crystal	theory	result
(10-11) grain boundary in Ru with O in hole 1 and O in hole 2 and O in hole 3 and O for its tight atom, in a 4-fold cell	PET-MAD (a learned potential)	segregation energy per defect -0.694 eV; boundary energy -0.444 J/m²; excess volume 0.667 Å
Σ9(114) Cu GB co-doped with C at interstitial position 1 and S replacing the Cu atom with the small local volume	PET-MAD (a learned potential)	segregation energy per defect 0.268 eV; boundary energy 1.00 J/m²; excess volume 0.998 Å
Σ17(410) grain boundary in Mo, second form, with its roomy atom taken out and S for its tight atom	PET-MAD (a learned potential)	segregation energy per defect -1.50 eV; excess volume 0.843 Å
(21-30) ruthenium grain boundary containing an interstitial sulfur impurity in cavity 1	r²SCAN	segregation energy per defect -2.77 eV; boundary energy 0.42 J/m²; excess volume 0.578 Å; specific resistance 0.8705 fΩ m²
Σ11(113) grain boundary in rhodium with sulfur replacing the host atom at the most spacious site	r²SCAN	segregation energy per defect -0.996 eV; boundary energy -0.829 J/m²; excess volume 1.20 Å; specific resistance 0.5424 fΩ m²
a Σ3(111) grain boundary in Rh with H in hole 1	r²SCAN	segregation energy per defect -0.0548 eV; boundary energy -0.0394 J/m²; excess volume 0.257 Å
C-decorated Σ11(113) boundary in Mo (interstitial position 1)	r2SCAN (on a learned potential's structure, mesh ang: 32)	segregation energy per defect -2.79 eV; boundary energy 0.695 J/m²
B-doped Σ13(510) W grain boundary (interstitial positions 1 and 3 both occupied)	PET-MAD (a learned potential)	segregation energy per defect -2.89 eV; boundary energy -1.39 J/m²; excess volume 0.714 Å
(10-14) grain boundary in Ru, second form, with O in hole 2 and C in hole 3 and C for its tight atom	r2SCAN (on a learned potential's structure, mesh ang: 32)	segregation energy per defect -1.24 eV; boundary energy -0.199 J/m²
Σ17(410) boundary in cobalt with B inserted in cavity 1 and S in cavity 2	PET-OMATPES (a learned potential)	segregation energy per defect -1.86 eV; boundary energy -0.901 J/m²; excess volume 0.814 Å
Σ5(310) CSL boundary of W (cell enlarged 3-fold) hosting C in interstitial cavity 3	PET-MAD (a learned potential)	segregation energy per defect -2.77 eV; excess volume 0.367 Å
Σ11(113) grain boundary in copper with silicon replacing the host atom at the small-volume site	PET-MAD (a learned potential)	segregation energy per defect 0.262 eV; boundary energy 0.74 J/m²; excess volume 1.24 Å